DFT-PBEsol predicts that α-quartz germanium dioxide (remark: doubtful) has a nearest-neighbor distance averaged over all atoms of 1.752 angstrom and a minimum distance from Ge to any other atom of 1.752 angstrom. DFT-PBEsol gives LuAlP2 (No. 156) (lattice parameters set to ScAlP2 values) a nearest-neighbor distance averaged over all atoms of 2.388 angstrom and an average of the 4 shortest interatomic distances from the Lu site of 2.553 angstrom. DFT (LDA) gives InGa3O6 (R3) (+3% biaxial strain in the (0001) plane, other dimensions held) a nearest-neighbor distance averaged over all atoms of 1.981 angstrom, a shortest center-to-vertex distance in the In coordination polyhedron of 2.118 angstrom and a maximum first-shell bond length around indium of 2.277 angstrom. DFT-PBE gives HfTiNi2Si4 (No. 6) (uniaxial ε_[100] = +2%, ε_⊥ = 0) a nearest-neighbor distance averaged over all atoms of 2.446 angstrom, a shortest center-to-vertex distance in the Hf coordination polyhedron of 2.699 angstrom and a maximum first-shell bond length around hafnium of 3.139 angstrom. DFT-PBE predicts that Y2C2N4O (C2/c) (+1% biaxial strain in the (001) plane, other dimensions held) has a nearest-neighbor distance averaged over all atoms of 1.591 angstrom, a shortest center-to-vertex distance in the C coordination polyhedron of 1.232 angstrom and a maximum first-shell bond length around carbon of 1.241 angstrom. DFT-PBEsol predicts that an ultrathin sheet of Ga2Te2ClI (under an in-plane biaxial strain of +3%) has a nearest-neighbor distance averaged over all atoms of 2.467 angstrom, a z_max − z_min of the atomic positions of 5.491 angstrom, a shortest center-to-vertex distance in the Ga coordination polyhedron of 2.206 angstrom and a maximum first-shell bond length around gallium of 2.689 angstrom. DFT-PBE predicts that SiGe (No. 187) (lattice parameters set to SiSn values) has a nearest-neighbor distance averaged over all atoms of 2.596 angstrom and an average of the 4 shortest interatomic distances from the Ge site of 2.646 angstrom. DFT-PBE gives KLaRu2O6 (No. 123) ([100], [001] shear strain component = +2.25%) a nearest-neighbor distance averaged over all atoms of 2.115 angstrom, a shortest center-to-vertex distance in the Ru coordination polyhedron of 1.882 angstrom and a maximum first-shell bond length around ruthenium of 2.028 angstrom. DFT-PBE predicts that GeSiO4 (No. 20) (uniaxial ε_[001] = +2%, ε_⊥ = 0) has a nearest-neighbor distance averaged over all atoms of 1.656 angstrom, a shortest center-to-vertex distance in the Si coordination polyhedron of 1.635 angstrom and a maximum first-shell bond length around silicon of 1.638 angstrom. DFT (r2SCAN) gives HfZr2SiO8 (No. 38) (lattice parameters set to HfZr2TiO8 values) a nearest-neighbor distance averaged over all atoms of 1.938 angstrom and an average of the 4 shortest interatomic distances from the Si site of 1.852 angstrom. r2SCAN+D3(BJ) gives ZrNBr (Pmmn) (+1.6% biaxial strain in the (001) plane, other dimensions held) a nearest-neighbor distance averaged over all atoms of 2.363 angstrom, a shortest center-to-vertex distance in the Zr coordination polyhedron of 2.158 angstrom and a maximum first-shell bond length around zirconium of 2.165 angstrom. DFT-PBE gives MgZnO2 (No. 31) (lattice parameters set to CdZnO2 values) a nearest-neighbor distance averaged over all atoms of 2.092 angstrom and an average of the 4 shortest interatomic distances from the Mg site of 2.101 angstrom. DFT (r2SCAN) predicts that Tl2BiAsSnS6 (P3) (on the lattice of K2BiAsSnS6) has a nearest-neighbor distance averaged over all atoms of 2.555 angstrom and an average of the 11 shortest interatomic distances from the Tl site of 3.585 angstrom. DFT-PBE gives tungsten diarsenide (No. 12) (-2.4% equibiaxial strain in (010), other strain components zero) a nearest-neighbor distance averaged over all atoms of 2.518 angstrom, a shortest center-to-vertex distance in the As coordination polyhedron of 2.399 angstrom and a maximum first-shell bond length around arsenic of 2.942 angstrom. DFT-PBE gives PrCuO2 (No. 166) (uniaxial ε_[1-100] = +2%, ε_⊥ = 0) a nearest-neighbor distance averaged over all atoms of 1.972 angstrom, a shortest center-to-vertex distance in the O coordination polyhedron of 1.828 angstrom and a maximum first-shell bond length around oxygen of 1.828 angstrom. DFT-PBEsol predicts that GeSi3O8 (P2/m) (+2% biaxial strain in the (010) plane, other dimensions held) has a nearest-neighbor distance averaged over all atoms of 1.802 angstrom, a shortest center-to-vertex distance in the Ge coordination polyhedron of 1.849 angstrom and a maximum first-shell bond length around germanium of 1.983 angstrom. DFT-PBE predicts that CoNi4Si10 (Immm) (+3% uniaxial strain along [001], other dimensions held) has a nearest-neighbor distance averaged over all atoms of 2.352 angstrom, a shortest center-to-vertex distance in the Ni coordination polyhedron of 2.354 angstrom and a maximum first-shell bond length around nickel of 2.408 angstrom. DFT-PBE gives CsCu2Br3 (No. 63) (lattice parameters set to CsCu2I3 values) a nearest-neighbor distance averaged over all atoms of 2.710 angstrom and a mean radius of the first coordination shell around the bromine site of 2.528 angstrom. DFT-PBE predicts that an ultrathin sheet of Ga6Te3Se2S (+6% uniaxial strain along the shortest lattice vector, other dimensions fixed) has a nearest-neighbor distance averaged over all atoms of 2.530 angstrom, a z_max − z_min of the atomic positions of 4.846 angstrom, a shortest center-to-vertex distance in the Te coordination polyhedron of 2.675 angstrom and a maximum first-shell bond length around tellurium of 2.704 angstrom. DFT-PBEsol predicts that Sc2In2GaN5 (No. 160) (+1% equibiaxial strain in (0001), other strain components zero) has a nearest-neighbor distance averaged over all atoms of 2.247 angstrom, a shortest center-to-vertex distance in the N coordination polyhedron of 2.190 angstrom and a maximum first-shell bond length around nitrogen of 2.333 angstrom. DFT-PBEsol gives alpha-Si3N4 (P31c) (-3.6% biaxial strain in the (0001) plane, other dimensions held) a nearest-neighbor distance averaged over all atoms of 1.696 angstrom, a shortest center-to-vertex distance in the Si coordination polyhedron of 1.687 angstrom and a maximum first-shell bond length around silicon of 1.719 angstrom. PBE+D3(BJ) gives In2Ga2Se3Te (No. 156) ([11-20], [1-100] shear strain component = +2.25%) a nearest-neighbor distance averaged over all atoms of 2.599 angstrom, a shortest center-to-vertex distance in the Se coordination polyhedron of 2.528 angstrom and a maximum first-shell bond length around selenium of 2.652 angstrom. DFT-PBEsol gives AuGaSeTe (R3m) (+1% biaxial strain in the (0001) plane, other dimensions held) a nearest-neighbor distance averaged over all atoms of 2.513 angstrom and a shortest center-to-vertex distance in the Te coordination polyhedron of 2.743 angstrom. DFT-PBEsol gives MnFePt2 (No. 123) (lattice parameters set to MnFeNi2 values) a nearest-neighbor distance averaged over all atoms of 2.466 angstrom and an average of the 12 shortest interatomic distances from the Pt site of 2.476 angstrom. DFT-PBE gives Hf2NP (No. 166) (lattice parameters set to Ti2NP values) a nearest-neighbor distance averaged over all atoms of 2.253 angstrom and an average of the 3 shortest interatomic distances from the Hf site of 2.178 angstrom. PBE+D3(BJ) gives an ultrathin sheet of GaScS3 a nearest-neighbor distance averaged over all atoms of 2.346 angstrom, a z_max − z_min of the atomic positions of 5.946 angstrom, a cell parameter a of 3.513 angstrom, a unit-cell parameter b of 14.25 angstrom and an average of the 3 shortest interatomic distances from the Ga site of 2.341 angstrom. DFT-PBE predicts that HfZrCoP (No. 11) (uniaxial ε_[100] = -2.25%, ε_⊥ = 0) has a nearest-neighbor distance averaged over all atoms of 2.472 angstrom, a shortest center-to-vertex distance in the Zr coordination polyhedron of 2.648 angstrom and a maximum first-shell bond length around zirconium of 2.812 angstrom. DFT-PBEsol gives GaPN2O (Cm) (+3% biaxial strain in the (001) plane, other dimensions held) a nearest-neighbor distance averaged over all atoms of 1.667 angstrom, a shortest center-to-vertex distance in the P coordination polyhedron of 1.572 angstrom and a maximum first-shell bond length around phosphorus of 1.706 angstrom. DFT-PBE predicts that MnFeCo6 (No. 123) (lattice parameters set to MnFePt6 values) has a nearest-neighbor distance averaged over all atoms of 2.686 angstrom and an average of the 12 shortest interatomic distances from the Co site of 2.772 angstrom. DFT-PBE gives an ultrathin sheet of tungsten disulfide a nearest-neighbor distance averaged over all atoms of 2.428 angstrom, a z_max − z_min of the atomic positions of 3.488 angstrom, a cell parameter a of 3.202 angstrom, a unit-cell parameter b of 5.727 angstrom and an average of the 8 shortest interatomic distances from the W site of 2.535 angstrom. PBE+D3(BJ) gives ZrSeTe (No. 187) (lattice parameters set to MoSeTe values) a nearest-neighbor distance averaged over all atoms of 2.755 angstrom and an average of the 6 shortest interatomic distances from the Zr site of 2.755 angstrom. DFT-PBEsol predicts that AuCuSn8 (No. 21) (uniaxial ε_[100] = +2%, ε_⊥ = 0) has a nearest-neighbor distance averaged over all atoms of 2.786 angstrom, a shortest center-to-vertex distance in the Au coordination polyhedron of 2.867 angstrom and a maximum first-shell bond length around gold of 2.918 angstrom.